Relaxed structures from a DFT study of C on Si's site at the Si core of the basal 90° Shockley partial in SiC (P63mc)

They can include metastable forms and reference structures, such as a clean host or a free molecule. Learned potentials proposed many of the starting structures, and made any amorphous part.

The defect in the dipole's cell (C449Si447, charge +1, net moment 1 μB), relaxed in r2SCAN:
896
Lattice="19.5304 -20.1947 -1.4829 17.7455 20.1947 1.5496 0 0 12.3107" pbc="T T T"
C 7.009 -2.982 -0.083
Si 5.331 -2.255 -0.098
C 19.107 -17.967 -0.008
Si 20.907 -17.343 -0.018
C 15.697 -15.417 0.011
C 20.987 -15.449 0.001
Si 17.472 -14.794 0.009
Si 22.78 -14.825 0.002
C 17.502 -12.904 0.022
C 22.817 -12.919 0.024
Si 15.739 -12.275 0.026
Si 21.045 -12.284 0.025
Si 26.39 -12.313 0.045
C 10.43 -10.424 0.028
C 15.736 -10.398 0.037
C 21.053 -10.388 0.039
C 26.4 -10.393 0.048
Si 13.963 -9.78 0.039
Si 19.274 -9.758 0.041
Si 24.62 -9.746 0.044
C 8.648 -7.958 0.006
Si 10.42 -7.36 0.039
C 31.809 -5.301 0.041
Si 6.934 -4.855 -0.031
Si 28.185 -4.591 0.048
C 33.74 -2.808 0.021
C 28.177 -2.633 0.037
Si 31.984 -2.142 0.021
C 13.94 -7.903 0.052
C 19.251 -7.862 0.055
C 24.616 -7.828 0.053
C 29.973 -7.82 0.053
Si 15.695 -7.259 0.058
Si 21.023 -7.229 0.056
Si 26.399 -7.178 0.055
C 10.411 -5.512 0.061
C 15.643 -5.376 0.077
C 20.969 -5.338 0.068
C 26.387 -5.254 0.06
Si 12.137 -4.821 0.081
Si 17.39 -4.728 0.077
Si 22.738 -4.692 0.068
C 12.082 -2.935 0.125
C 17.275 -2.836 0.093
C 22.625 -2.798 0.08
Si 15.479 -2.219 0.11
Si 20.795 -2.19 0.084
Si 26.28 -2.077 0.069
C 15.253 -0.334 0.136
C 20.588 -0.306 0.094
C 26.109 -0.188 0.09
Si 18.774 0.323 0.1
Si 24.144 0.388 0.083
Si 10.318 -2.409 0.154
Si 13.426 0.279 0.188
C 9.895 -0.575 0.45
C 8.307 -0.56 1.102
C 29.614 -0.076 1.266
Si 7.889 -2.393 1.442
C 2.926 -0.318 1.429
Si 4.757 0.292 1.375
C 4.938 2.184 1.438
Si 6.779 2.768 1.441
Si 18.252 -17.328 1.534
C 23.658 -15.47 1.537
C 18.331 -15.438 1.545
Si 20.115 -14.809 1.544
Si 7.767 -7.354 1.539
C 7.779 -5.498 1.522
C 4.434 -2.877 1.454
Si 2.711 -2.214 1.462
Si 29.213 -2.03 1.504
C 34.889 -0.288 1.544
Si 36.692 0.336 1.535
Si 31.477 0.428 1.506
C 6.821 4.677 1.496
C 28.2 4.821 1.545
Si 10.43 10.441 1.544
C 15.798 12.314 1.536
C 21.1 12.282 1.536
Si 17.584 12.933 1.533
Si 22.872 12.884 1.536
Si 12.24 12.982 1.535
C 17.642 14.826 1.515
C 22.907 14.761 1.514
Si 14.1 15.488 1.519
Si 19.434 15.452 1.508
C 19.551 17.35 1.48
Si 17.81 17.996 1.488
Si 14.842 -14.769 1.554
C 14.86 -12.892 1.564
C 20.153 -12.911 1.56
C 25.49 -12.943 1.577
Si 13.094 -12.273 1.565
Si 18.386 -12.279 1.564
Si 23.714 -12.293 1.568
C 13.088 -10.41 1.574
C 18.389 -10.392 1.578
C 23.726 -10.387 1.58
Si 11.313 -9.811 1.571
Si 16.614 -9.764 1.58
Si 21.944 -9.752 1.581
Si 27.292 -9.746 1.59
C 11.301 -7.95 1.578
C 16.588 -7.876 1.594
C 21.93 -7.847 1.592
C 27.297 -7.815 1.593
Si 13.053 -7.3 1.593
Si 18.351 -7.242 1.596
Si 23.709 -7.206 1.593
Si 29.081 -7.172 1.593
C 13.018 -5.427 1.616
C 18.294 -5.355 1.611
C 23.67 -5.304 1.602
C 29.096 -5.235 1.586
Si 9.541 -4.92 1.601
Si 14.75 -4.753 1.621
Si 20.052 -4.714 1.609
Si 25.45 -4.637 1.599
Si 30.921 -4.649 1.579
C 14.649 -2.861 1.648
C 19.933 -2.822 1.62
C 25.372 -2.727 1.604
C 30.995 -2.732 1.56
Si 18.124 -2.203 1.63
Si 23.505 -2.158 1.611
Si 34.673 -2.184 1.556
C 17.92 -0.317 1.638
C 23.293 -0.275 1.615
Si 21.45 0.34 1.616
C 10.51 2.085 1.645
C 15.94 2.203 1.634
C 21.263 2.228 1.609
C 31.607 2.295 1.553
C 26.453 2.375 1.61
Si 12.304 2.77 1.64
Si 17.702 2.838 1.618
Si 23 2.873 1.606
Si 33.386 2.899 1.552
Si 28.195 2.964 1.563
C 12.237 4.674 1.598
C 17.616 4.727 1.595
C 22.929 4.755 1.587
Si 8.628 5.288 1.56
Si 14.021 5.333 1.595
Si 19.38 5.365 1.589
Si 24.671 5.421 1.581
Si 29.954 5.445 1.567
C 8.637 7.222 1.554
C 13.992 7.242 1.574
C 19.341 7.258 1.573
C 24.648 7.29 1.572
C 29.957 7.311 1.574
Si 12.205 7.867 1.567
Si 17.559 7.881 1.571
Si 22.872 7.89 1.571
Si 28.183 7.915 1.572
C 12.207 9.783 1.551
C 17.551 9.773 1.555
C 22.859 9.761 1.559
Si 15.776 10.41 1.551
Si 21.09 10.395 1.554
Si 26.398 10.374 1.566
C 9.556 -3.09 1.664
Si 12.865 -2.261 1.673
Si 16.105 0.309 1.662
C 12.575 -0.378 1.754
Si 26.693 0.536 1.788
Si 10.704 0.185 1.888
Si 7.491 0.206 2.75
C 5.617 -0.361 2.884
Si 28.851 0.58 2.883
Si 6.934 -4.855 3.046
C 7.009 -2.982 2.995
Si 5.331 -2.255 2.98
Si 2.072 0.322 2.98
C 7.685 2.105 2.97
C 2.241 2.214 2.999
Si 4.057 2.827 2.986
Si 5.932 5.333 3.036
Si 22.069 15.42 3.045
C 16.894 17.365 3.034
C 19.1 -17.968 3.07
Si 20.902 -17.344 3.06
C 20.984 -15.45 3.079
C 15.693 -15.423 3.088
Si 17.467 -14.798 3.088
Si 22.779 -14.826 3.08
C 17.501 -12.906 3.1
C 22.816 -12.92 3.102
Si 15.74 -12.273 3.105
Si 21.044 -12.284 3.102
Si 26.39 -12.313 3.122
C 10.428 -10.426 3.105
C 15.737 -10.396 3.116
C 21.053 -10.389 3.116
C 26.4 -10.394 3.126
Si 13.963 -9.78 3.117
Si 19.273 -9.758 3.119
Si 24.62 -9.746 3.122
C 8.648 -7.958 3.083
C 13.94 -7.903 3.13
C 19.251 -7.862 3.132
C 24.617 -7.826 3.13
C 29.972 -7.82 3.133
Si 10.419 -7.361 3.116
Si 15.695 -7.259 3.136
Si 21.022 -7.229 3.133
Si 26.4 -7.174 3.131
C 10.411 -5.512 3.139
C 20.969 -5.337 3.144
C 31.808 -5.306 3.118
C 26.386 -5.246 3.135
Si 22.738 -4.692 3.142
Si 28.182 -4.568 3.113
C 22.626 -2.796 3.146
C 33.729 -2.805 3.096
C 28.179 -2.569 3.086
Si 31.962 -2.147 3.097
C 32.223 -0.256 3.058
Si 34.039 0.356 3.074
C 34.21 2.243 3.088
C 23.875 2.257 3.15
C 29.03 2.406 3.099
Si 9.545 2.693 3.137
Si 20.36 2.851 3.146
Si 25.577 2.963 3.144
Si 30.783 2.959 3.1
C 9.529 4.628 3.116
C 14.936 4.712 3.138
C 20.279 4.736 3.129
C 25.554 4.821 3.122
C 30.822 4.821 3.102
Si 11.321 5.298 3.128
Si 16.71 5.355 3.131
Si 22.034 5.38 3.124
Si 27.311 5.443 3.099
C 11.311 7.223 3.108
C 16.672 7.254 3.112
C 21.999 7.264 3.111
C 27.303 7.306 3.104
Si 9.532 7.867 3.093
Si 14.885 7.875 3.11
Si 20.221 7.883 3.109
Si 25.525 7.902 3.109
C 9.538 9.793 3.083
C 14.882 9.777 3.093
C 20.209 9.766 3.095
C 25.514 9.763 3.105
Si 13.105 10.421 3.088
Si 18.439 10.404 3.091
Si 23.74 10.381 3.096
C 13.124 12.336 3.075
C 18.457 12.301 3.075
C 23.74 12.254 3.08
Si 14.919 12.947 3.073
Si 20.234 12.918 3.071
C 14.973 14.846 3.06
C 20.287 14.807 3.051
Si 16.778 15.466 3.053
C 15.643 -5.376 3.155
Si 12.138 -4.821 3.159
Si 17.39 -4.728 3.154
C 12.082 -2.936 3.203
C 17.276 -2.835 3.169
Si 10.319 -2.409 3.232
Si 15.479 -2.219 3.187
Si 20.795 -2.187 3.154
Si 26.226 -2.073 3.161
C 15.254 -0.334 3.211
C 20.588 -0.303 3.151
Si 18.773 0.323 3.166
Si 24.056 0.369 3.195
C 13.245 2.171 3.19
C 18.609 2.215 3.156
Si 15.019 2.819 3.17
C 25.851 -0.221 3.263
Si 13.426 0.279 3.265
C 9.896 -0.575 3.528
C 8.308 -0.56 4.179
C 4.434 -2.877 4.532
Si 7.889 -2.393 4.52
Si 2.711 -2.214 4.54
C 2.927 -0.318 4.508
C 29.603 -0.187 4.48
Si 4.758 0.292 4.453
C 4.938 2.184 4.516
Si 6.779 2.768 4.519
Si 18.243 -17.331 4.612
C 23.658 -15.471 4.615
C 18.328 -15.441 4.623
Si 14.835 -14.775 4.629
Si 20.113 -14.811 4.621
C 14.859 -12.895 4.641
C 20.152 -12.912 4.638
Si 13.093 -12.274 4.643
Si 18.385 -12.281 4.642
Si 23.714 -12.294 4.645
Si 11.312 -9.814 4.649
Si 7.767 -7.355 4.616
C 7.779 -5.499 4.6
C 30.989 -2.751 4.639
Si 34.658 -2.183 4.635
Si 29.2 -2.045 4.615
C 34.853 -0.287 4.624
Si 36.673 0.336 4.613
Si 31.39 0.396 4.588
C 31.591 2.278 4.626
Si 33.365 2.887 4.629
Si 28.17 3.018 4.641
C 6.821 4.677 4.573
C 28.185 4.86 4.641
Si 8.628 5.288 4.638
Si 29.953 5.451 4.644
C 8.637 7.222 4.631
Si 12.205 7.867 4.645
Si 17.559 7.881 4.649
Si 22.872 7.891 4.648
Si 28.182 7.911 4.65
C 12.207 9.783 4.629
C 17.551 9.773 4.633
C 22.858 9.762 4.637
Si 10.43 10.441 4.622
Si 15.776 10.41 4.63
Si 21.09 10.395 4.631
Si 26.398 10.374 4.644
C 15.798 12.314 4.615
C 21.1 12.282 4.614
Si 17.584 12.933 4.611
Si 22.872 12.884 4.614
Si 12.24 12.98 4.612
C 17.641 14.827 4.595
C 22.907 14.761 4.592
Si 14.097 15.489 4.596
Si 19.434 15.452 4.587
C 19.551 17.35 4.559
Si 17.808 17.997 4.569
C 18.001 19.893 4.556
C 25.489 -12.943 4.654
C 13.088 -10.41 4.653
C 18.389 -10.393 4.655
C 23.726 -10.387 4.657
Si 16.614 -9.763 4.658
Si 21.943 -9.754 4.658
Si 27.291 -9.745 4.667
C 11.301 -7.952 4.656
C 16.588 -7.875 4.672
C 21.927 -7.85 4.67
C 27.295 -7.814 4.669
Si 13.052 -7.301 4.67
Si 18.351 -7.242 4.674
Si 23.705 -7.209 4.671
Si 29.076 -7.165 4.668
C 13.018 -5.427 4.693
C 18.294 -5.354 4.689
C 23.663 -5.31 4.679
C 29.087 -5.222 4.661
Si 9.541 -4.921 4.679
Si 14.751 -4.753 4.698
Si 20.053 -4.713 4.686
Si 30.919 -4.654 4.657
Si 25.441 -4.648 4.678
C 9.556 -3.09 4.742
C 14.651 -2.86 4.726
C 19.935 -2.819 4.694
C 25.345 -2.752 4.687
Si 18.124 -2.201 4.705
Si 23.477 -2.159 4.691
C 17.92 -0.315 4.711
C 23.187 -0.282 4.702
Si 16.105 0.31 4.737
Si 21.399 0.338 4.698
C 10.51 2.085 4.723
C 15.939 2.203 4.711
C 21.247 2.23 4.688
C 26.434 2.382 4.685
Si 12.304 2.77 4.718
Si 17.701 2.838 4.694
Si 22.983 2.878 4.682
C 12.238 4.674 4.676
C 17.616 4.727 4.672
C 22.925 4.759 4.665
Si 14.021 5.333 4.672
Si 19.38 5.365 4.666
Si 24.668 5.426 4.659
C 13.993 7.242 4.651
C 19.341 7.258 4.65
C 24.648 7.294 4.651
C 29.957 7.316 4.652
Si 12.866 -2.261 4.751
C 12.577 -0.378 4.832
Si 26.594 0.533 4.87
Si 10.705 0.185 4.966
Si 7.492 0.206 5.828
C 5.618 -0.361 5.961
Si 28.753 0.545 6.019
C 7.685 2.105 6.048
C 19.098 -17.969 6.146
Si 20.901 -17.345 6.137
Si 6.934 -4.855 6.124
C 7.01 -2.982 6.072
Si 5.332 -2.255 6.057
Si 2.067 0.322 6.056
C 2.239 2.213 6.076
Si 4.056 2.826 6.063
Si 5.932 5.333 6.114
Si 20.234 12.918 6.149
C 14.97 14.848 6.138
C 20.287 14.807 6.129
Si 22.069 15.42 6.123
Si 16.775 15.468 6.131
C 16.885 17.368 6.112
C 20.984 -15.451 6.156
C 15.689 -15.424 6.166
Si 17.465 -14.799 6.164
Si 22.778 -14.826 6.158
C 17.5 -12.907 6.178
C 22.816 -12.92 6.18
Si 15.739 -12.274 6.181
Si 21.043 -12.285 6.18
Si 26.39 -12.313 6.2
C 10.428 -10.427 6.186
C 15.737 -10.397 6.194
C 21.052 -10.39 6.194
C 26.4 -10.393 6.204
Si 13.963 -9.781 6.194
Si 19.273 -9.759 6.196
Si 24.619 -9.746 6.199
C 8.648 -7.958 6.162
C 13.941 -7.903 6.208
C 19.25 -7.863 6.21
C 24.614 -7.828 6.208
C 29.969 -7.814 6.21
Si 10.42 -7.361 6.194
Si 15.696 -7.259 6.214
Si 21.021 -7.23 6.211
Si 26.397 -7.177 6.21
C 10.412 -5.512 6.216
C 15.644 -5.375 6.233
C 20.966 -5.338 6.223
C 26.38 -5.254 6.214
C 31.804 -5.307 6.199
Si 12.138 -4.821 6.236
Si 17.391 -4.726 6.232
Si 22.734 -4.695 6.221
Si 28.17 -4.567 6.199
C 17.278 -2.833 6.247
C 22.614 -2.801 6.23
C 33.717 -2.801 6.177
C 28.153 -2.583 6.184
Si 20.785 -2.186 6.235
Si 26.195 -2.087 6.231
Si 31.944 -2.146 6.178
C 20.556 -0.303 6.238
C 32.171 -0.253 6.159
Si 18.758 0.323 6.249
Si 34 0.356 6.162
C 18.602 2.216 6.236
C 34.198 2.241 6.166
C 23.857 2.259 6.225
C 29.009 2.383 6.162
Si 9.545 2.693 6.215
Si 15.02 2.819 6.248
Si 20.352 2.853 6.225
Si 30.765 2.943 6.166
Si 25.563 2.968 6.213
C 9.529 4.628 6.194
C 14.937 4.712 6.216
C 20.277 4.738 6.208
C 25.548 4.824 6.202
C 30.814 4.812 6.178
Si 11.321 5.298 6.206
Si 16.71 5.354 6.209
Si 22.031 5.382 6.203
Si 27.304 5.456 6.188
C 11.311 7.224 6.185
C 16.672 7.254 6.19
C 21.999 7.266 6.19
C 27.299 7.315 6.19
Si 9.531 7.868 6.171
Si 14.885 7.875 6.187
Si 20.221 7.883 6.187
Si 25.523 7.906 6.19
C 9.537 9.793 6.161
C 14.882 9.776 6.171
C 20.208 9.767 6.173
C 25.513 9.766 6.183
Si 13.104 10.421 6.166
Si 18.438 10.404 6.169
Si 23.739 10.382 6.174
C 13.123 12.337 6.154
C 18.457 12.301 6.153
C 23.74 12.255 6.158
Si 14.918 12.949 6.151
C 12.083 -2.935 6.281
Si 10.319 -2.409 6.309
Si 15.481 -2.218 6.265
C 15.257 -0.333 6.29
C 25.724 -0.247 6.291
Si 13.428 0.279 6.343
Si 23.969 0.366 6.254
C 13.246 2.171 6.268
C 9.896 -0.576 6.606
C 8.308 -0.56 7.257
Si 4.758 0.292 7.529
C 4.434 -2.877 7.608
Si 7.889 -2.393 7.597
Si 2.711 -2.214 7.617
C 2.927 -0.318 7.582
C 4.938 2.183 7.593
Si 6.779 2.768 7.596
C 19.547 17.351 7.636
Si 17.803 17.997 7.645
C 17.992 19.893 7.63
Si 18.247 -17.33 7.687
C 23.658 -15.47 7.692
C 18.329 -15.44 7.701
Si 14.838 -14.772 7.706
Si 20.113 -14.81 7.698
C 14.859 -12.894 7.718
C 20.152 -12.912 7.716
C 25.489 -12.943 7.732
Si 13.093 -12.276 7.72
Si 18.386 -12.28 7.719
Si 23.714 -12.293 7.723
C 13.088 -10.411 7.73
C 18.389 -10.393 7.733
C 23.726 -10.387 7.735
Si 11.313 -9.812 7.726
Si 16.614 -9.764 7.735
Si 21.942 -9.754 7.736
Si 27.291 -9.744 7.746
C 11.302 -7.951 7.734
C 21.927 -7.85 7.748
C 27.294 -7.813 7.748
Si 7.767 -7.354 7.694
Si 13.053 -7.3 7.748
Si 23.704 -7.21 7.749
Si 29.074 -7.163 7.748
C 7.779 -5.499 7.677
C 29.083 -5.218 7.744
Si 30.913 -4.648 7.735
C 30.971 -2.741 7.723
Si 34.655 -2.182 7.71
Si 29.168 -2.04 7.729
C 34.847 -0.287 7.698
C 29.487 -0.169 7.719
Si 36.669 0.336 7.688
Si 31.334 0.406 7.699
C 31.577 2.28 7.707
C 26.432 2.367 7.75
Si 33.357 2.885 7.705
Si 28.174 2.992 7.714
C 6.821 4.677 7.651
C 22.922 4.761 7.745
C 28.184 4.843 7.723
Si 8.628 5.288 7.715
Si 14.021 5.333 7.75
Si 19.38 5.365 7.745
Si 24.666 5.427 7.739
Si 29.95 5.444 7.72
C 8.637 7.222 7.709
C 13.992 7.243 7.729
C 19.341 7.258 7.729
C 24.647 7.294 7.731
C 29.956 7.311 7.729
Si 12.204 7.868 7.722
Si 17.559 7.881 7.727
Si 22.871 7.892 7.728
Si 28.182 7.91 7.732
C 12.206 9.784 7.707
C 17.55 9.773 7.711
C 22.858 9.762 7.715
Si 10.428 10.444 7.699
Si 15.776 10.41 7.707
Si 21.09 10.395 7.709
Si 26.398 10.374 7.722
C 15.798 12.315 7.692
C 21.1 12.282 7.692
Si 17.583 12.934 7.689
Si 22.872 12.884 7.692
Si 12.238 12.981 7.691
C 17.64 14.828 7.672
C 22.908 14.761 7.67
Si 14.091 15.491 7.675
Si 19.433 15.452 7.664
C 16.588 -7.875 7.75
Si 18.351 -7.242 7.752
C 13.018 -5.426 7.771
C 18.294 -5.354 7.767
C 23.661 -5.312 7.759
Si 9.541 -4.92 7.756
Si 14.751 -4.752 7.776
Si 20.053 -4.713 7.766
Si 25.438 -4.652 7.757
C 9.556 -3.09 7.819
C 14.651 -2.86 7.803
C 19.935 -2.819 7.779
C 25.336 -2.759 7.767
Si 12.867 -2.261 7.829
Si 18.124 -2.2 7.787
Si 23.467 -2.158 7.772
C 17.92 -0.315 7.799
C 23.153 -0.284 7.784
Si 16.105 0.31 7.82
Si 21.381 0.337 7.781
Si 26.482 0.517 7.792
C 10.51 2.085 7.801
C 15.938 2.203 7.791
C 21.242 2.23 7.767
Si 12.304 2.77 7.796
Si 17.7 2.838 7.775
Si 22.978 2.88 7.76
C 12.238 4.674 7.754
C 17.616 4.727 7.752
C 12.578 -0.378 7.91
Si 10.705 0.185 8.043
Si 7.492 0.206 8.905
C 5.617 -0.361 9.038
C 7.01 -2.982 9.15
Si 5.332 -2.255 9.134
Si 2.071 0.322 9.13
C 7.685 2.105 9.125
Si 4.057 2.827 9.14
C 19.104 -17.968 9.222
Si 20.905 -17.343 9.213
C 15.695 -15.418 9.244
C 20.986 -15.45 9.233
Si 17.471 -14.795 9.243
Si 22.779 -14.825 9.235
C 8.648 -7.958 9.239
Si 6.934 -4.855 9.201
C 32.17 -0.252 9.242
Si 34.013 0.357 9.238
C 2.24 2.213 9.152
C 34.2 2.243 9.242
Si 30.774 2.952 9.245
Si 5.932 5.333 9.191
Si 9.531 7.868 9.248
C 9.537 9.793 9.238
C 14.881 9.777 9.249
Si 13.104 10.421 9.244
Si 18.438 10.404 9.247
C 13.123 12.337 9.232
C 18.457 12.301 9.23
C 23.74 12.253 9.235
Si 14.918 12.949 9.229
Si 20.234 12.918 9.227
C 14.969 14.849 9.215
C 20.287 14.807 9.206
Si 22.069 15.42 9.2
Si 16.774 15.468 9.208
C 16.882 17.369 9.189
C 17.502 -12.905 9.257
C 22.816 -12.92 9.257
Si 15.738 -12.276 9.259
Si 21.044 -12.284 9.257
Si 26.39 -12.313 9.277
C 10.43 -10.425 9.262
C 15.736 -10.398 9.272
C 21.053 -10.389 9.272
C 26.4 -10.393 9.281
Si 13.963 -9.781 9.272
Si 19.273 -9.758 9.274
Si 24.62 -9.746 9.277
C 13.941 -7.903 9.285
C 19.25 -7.862 9.288
C 24.616 -7.827 9.286
C 29.971 -7.818 9.285
Si 10.42 -7.36 9.271
Si 15.695 -7.259 9.291
Si 21.022 -7.23 9.289
Si 26.399 -7.174 9.289
C 10.412 -5.512 9.294
C 15.644 -5.376 9.31
C 20.968 -5.337 9.302
C 31.804 -5.302 9.275
C 26.383 -5.247 9.295
Si 12.138 -4.821 9.314
Si 17.391 -4.727 9.31
Si 22.736 -4.693 9.303
Si 28.177 -4.564 9.291
C 17.277 -2.835 9.327
C 22.621 -2.797 9.318
C 33.717 -2.799 9.255
C 28.165 -2.557 9.296
Si 15.48 -2.219 9.343
Si 20.79 -2.186 9.32
Si 26.198 -2.082 9.299
Si 31.944 -2.146 9.255
C 20.574 -0.302 9.337
C 25.733 -0.246 9.3
Si 18.766 0.324 9.338
Si 23.983 0.366 9.308
C 13.246 2.171 9.346
C 18.606 2.216 9.318
C 23.865 2.258 9.297
C 29.022 2.397 9.254
Si 9.545 2.693 9.292
Si 15.019 2.819 9.326
Si 20.356 2.852 9.307
Si 25.57 2.966 9.289
C 9.529 4.628 9.271
C 14.936 4.712 9.294
C 20.278 4.737 9.288
C 25.552 4.82 9.278
C 30.818 4.816 9.259
Si 11.321 5.298 9.284
Si 16.71 5.355 9.287
Si 22.032 5.381 9.283
Si 27.313 5.435 9.274
C 11.311 7.224 9.263
C 16.672 7.254 9.268
C 21.998 7.265 9.269
C 27.303 7.3 9.274
Si 14.885 7.875 9.265
Si 20.221 7.883 9.266
Si 25.525 7.9 9.27
C 20.208 9.766 9.251
C 25.515 9.762 9.261
Si 23.74 10.38 9.252
C 12.083 -2.935 9.358
Si 10.319 -2.409 9.387
C 15.255 -0.333 9.37
Si 13.427 0.279 9.421
Si 28.762 0.574 9.381
C 9.896 -0.575 9.683
C 8.307 -0.56 10.335
Si 4.758 0.292 10.606
C 4.434 -2.877 10.686
Si 7.889 -2.393 10.675
Si 2.711 -2.214 10.694
C 2.927 -0.318 10.659
Si 26.658 0.529 10.695
C 4.938 2.184 10.67
Si 6.779 2.768 10.674
C 6.821 4.677 10.728
C 17.641 14.827 10.748
C 22.908 14.761 10.747
Si 19.434 15.452 10.741
C 19.55 17.35 10.713
Si 17.807 17.997 10.72
C 18 19.893 10.701
Si 18.258 -17.327 10.766
C 23.659 -15.47 10.77
C 18.334 -15.437 10.778
Si 14.839 -14.78 10.786
Si 20.117 -14.808 10.776
C 14.855 -12.9 10.796
C 20.154 -12.911 10.794
C 25.49 -12.943 10.809
Si 13.092 -12.275 10.798
Si 18.387 -12.278 10.797
Si 23.714 -12.293 10.801
C 13.088 -10.411 10.807
C 18.39 -10.392 10.81
C 23.726 -10.387 10.813
Si 11.313 -9.811 10.803
Si 16.614 -9.764 10.813
Si 21.943 -9.753 10.813
Si 27.292 -9.745 10.823
C 11.302 -7.95 10.811
C 16.588 -7.875 10.827
C 21.929 -7.848 10.825
C 27.296 -7.815 10.826
Si 7.767 -7.354 10.772
Si 13.053 -7.3 10.825
Si 18.351 -7.242 10.829
Si 23.707 -7.208 10.827
Si 29.08 -7.171 10.823
C 7.779 -5.499 10.755
C 13.018 -5.427 10.849
C 18.294 -5.355 10.845
C 23.667 -5.306 10.838
C 29.093 -5.233 10.819
Si 9.541 -4.92 10.834
Si 20.052 -4.714 10.844
Si 25.446 -4.641 10.84
Si 30.918 -4.647 10.813
C 30.987 -2.73 10.806
Si 34.668 -2.183 10.785
C 34.876 -0.287 10.764
Si 36.686 0.336 10.76
Si 31.452 0.428 10.81
C 21.258 2.229 10.848
C 31.602 2.293 10.787
C 26.45 2.374 10.816
Si 22.994 2.876 10.838
Si 33.38 2.897 10.784
Si 28.194 2.959 10.8
C 12.237 4.674 10.831
C 17.616 4.727 10.83
C 22.927 4.757 10.824
C 28.199 4.817 10.826
Si 8.628 5.288 10.792
Si 14.021 5.333 10.828
Si 19.38 5.366 10.824
Si 24.67 5.421 10.819
Si 29.953 5.443 10.799
C 8.637 7.222 10.786
C 13.992 7.242 10.807
C 19.341 7.258 10.807
C 24.648 7.289 10.809
C 29.956 7.309 10.809
Si 12.205 7.867 10.8
Si 17.559 7.881 10.804
Si 22.872 7.89 10.805
Si 28.183 7.913 10.809
C 12.206 9.783 10.784
C 17.55 9.773 10.788
C 22.859 9.761 10.793
Si 10.429 10.442 10.776
Si 15.776 10.41 10.784
Si 21.09 10.395 10.787
Si 26.399 10.374 10.799
C 15.798 12.314 10.769
C 21.1 12.281 10.769
Si 17.584 12.933 10.765
Si 22.872 12.884 10.769
Si 12.238 12.982 10.768
Si 14.092 15.492 10.752
Si 14.751 -4.753 10.854
C 9.556 -3.09 10.897
C 14.65 -2.86 10.881
C 19.934 -2.821 10.857
C 25.361 -2.736 10.857
Si 12.866 -2.261 10.906
Si 18.124 -2.202 10.866
Si 23.493 -2.159 10.857
Si 29.201 -2.025 10.862
C 17.92 -0.316 10.879
C 23.25 -0.278 10.886
Si 16.105 0.309 10.899
Si 21.429 0.339 10.874
C 10.51 2.085 10.878
C 15.939 2.203 10.869
Si 12.304 2.77 10.873
Si 17.701 2.838 10.854
C 12.576 -0.378 10.988
C 29.578 -0.076 11.026
Si 10.704 0.185 11.121
Si 7.491 0.206 11.983
C 5.617 -0.361 12.117
Si 2.073 0.322 12.209
C 7.685 2.105 12.203
C 2.241 2.214 12.23
Si 4.058 2.827 12.218
C 32.284 -0.255 12.309
Si 34.07 0.354 12.313
C 29.309 0.635 12.308
C 29.052 2.143 12.328
C 34.216 2.245 12.32
Si 30.801 2.938 12.328
C 9.528 4.628 12.349
C 30.806 4.798 12.337
Si 5.932 5.334 12.269
Si 27.31 5.45 12.343
C 11.311 7.223 12.341
C 16.672 7.254 12.346
C 21.999 7.264 12.346
C 27.301 7.31 12.345
Si 9.532 7.868 12.326
Si 14.885 7.875 12.343
Si 20.221 7.883 12.343
Si 25.524 7.904 12.345
C 9.537 9.793 12.315
C 14.882 9.777 12.326
C 20.209 9.766 12.328
C 25.514 9.764 12.338
Si 13.104 10.421 12.321
Si 18.439 10.404 12.324
Si 23.74 10.381 12.33
C 13.124 12.337 12.309
C 18.457 12.301 12.307
C 23.74 12.254 12.313
Si 14.919 12.948 12.305
Si 20.234 12.917 12.304
C 14.972 14.847 12.291
C 20.287 14.807 12.284
Si 22.07 15.42 12.278
Si 16.777 15.467 12.285
C 16.891 17.366 12.265
C 13.245 2.171 12.424
C 18.611 2.215 12.393
C 23.893 2.259 12.376
Si 9.545 2.693 12.37
Si 15.019 2.819 12.404
Si 20.362 2.851 12.383
Si 25.596 2.95 12.369
C 14.936 4.712 12.371
C 20.28 4.736 12.364
C 25.561 4.812 12.355
Si 11.321 5.298 12.361
Si 16.71 5.355 12.365
Si 22.034 5.379 12.359
C 18.003 19.893 13.781
